Simulation summary

interstitial hydrogen near the interfaces of SiO2 with the two polar faces of 4H-SiC (model 3), 0.1 Å into the amorphous SiO2 from interface 2, the C face, (000-1), of 4H-SiC against SiO2, bonded to 1 C at charge +1, bonded to 1 Si at charge -1 | HISS (remark: one site in one model; a metastable level in HSE06; its depth differs with its charge; the same calculation in HSE06 missed its lab check) | E_t − E_v (0/-1), 4H-SiC 2.02 eV
C-for-Si substitution in the near-interface region of the Al2O3/4H-SiC(0001) stack, 1.0 Å into the 4H-SiC from interface 1, the Si face, (0001), of 4H-SiC against Al2O3, at a site bonded to 3 C + 1 O | DFT (r2SCAN) (remark: one site in one model; one charge is only metastable; includes a wider rearrangement of the stack; the same calculation in HSE06 missed its lab check) | E_t − E_v (+2/+1), 4H-SiC -0.55 eV | E_t − E_v (+2/0), 4H-SiC -0.52 eV | E_t − E_v (+1/0), 4H-SiC -0.50 eV | E_t − E_v (0/-1), 4H-SiC 3.00 eV